DFT results

1. bixbyite In₂O₃, Ga_In-C_O pair, charge +3, spin 1/2, on the In site with 6 O at a mean 2.19 Å, about C1 symmetry, nucleus: In with 5 O at 2.06 to 2.17 Å, 3.53 Å from the atom with the most spin: DD-PBE0 on HSE06 geometries (remark: probably depends on the cell's size) CQ(¹¹⁵In) 66.5 MHz, N↑ − N↓ in the atom's Voronoi cell 0.056 electrons
2. InGaZnO4 in P2/m, N on O's site next to N on O's site, Ga and Zn ordered in rows, charge +1, spin 1/2, on the O site with 2 Ga and 2 Zn at a mean 1.99 Å and the O site with 2 Ga and 2 Zn at a mean 1.99 Å, about C2h symmetry, nucleus: In with 6 O at 2.17 to 2.22 Å, 5.34 Å from the atom with the most spin, mean of 4 alike: r2SCAN on HSE06 geometries CQ(¹¹⁵In) 128 MHz, N↑ − N↓ in the atom's Voronoi cell 0.000 electrons